DFT results

We ran HSE06 on ZnGaAlO4 (Cmcm) and found that its calculated least direct gap is 4.11 eV and its calculated band gap with spin-orbit coupling is 4.09 eV. We ran r²SCAN+rVV10 on In₃SbS₆ (P2₁/m, no. 11) and found that its density is 4.76 g/cm³, its energy above competing phases is 32 meV/atom and its cohesive energy is 3.55 eV/atom. We ran r2SCAN on Sr₂IrTaO₆ (010) (C2/m, no. 12) and found that its surface energy is 1.63 J/m2. We ran r²SCAN+D4 on BiSb (R3m, no. 160) and found that its density is 8.21 g/cm³ and its energy above competing phases is -9 meV/atom. As measured, BiSb (R-3m) has a density of 8.392 g/cm³ (284.15 K, specific gravity of Bi-Sb alloy). We ran r²SCAN with the RPA's correction on a neutral vacant Si site in FeSi-type CoSi and found that its energy of a vacancy of the most electronegative element with the RPA's correction is 1.85 eV. When the (101) surface of Co3P (I-4) (slab: large) is calculated with RPBE, the adsorption energy of O by RPBE is -0.09 eV. We ran r2SCAN on beta-Gd₂B₄O₉ and found that its energy of formation is -3.07 eV/atom. When BaSnO₂ (Pmmn, no. 59) is calculated with HSE06, the calculated least direct gap is 2.15 eV and the calculated band gap with spin-orbit coupling is 2.10 eV. We ran r2SCAN on LaMn₂Ge₂ (I4/mmm, no. 139) and found that its shear modulus is 56 GPa and its Young's modulus is 137 GPa. When CoAl₄ (021) (Cmmm, no. 65) (ISPIN = 1) is calculated with r2SCAN, the work function is 4.09 eV. When In₂Te₂Se (010) (Cc, no. 9) is calculated with r²SCAN+rVV10, the ionization energy is 5.53 eV. When Si in an interstitial position in Ta₄Nb₂C₅ (C2/m, no. 12) is calculated with r2SCAN, the binding energy of one added Si atom is -3.50 eV, the volume that one added Si atom takes up is 14.3 Å³ and the change of the cell's net moment with one Si atom added is 0.00 μB.